First-principles data

When TaVC2 (space group P63/mmc) is calculated with DFT (r2SCAN), the theoretical density is 10.61 g/cm3, the energy relative to competing phases is 148 meV atom⁻¹, the cohesive energy is 7.46 eV atom⁻¹ and the D(E_F) is 0.39 per eV per atom.

When Fe2NiPt (space group P4/mmm) is calculated with DFT (r2SCAN), the theoretical density is 12.04 g/cm3, the cohesive energy is 5.16 eV atom⁻¹ and the D(E_F) is 0.627 per eV per atom.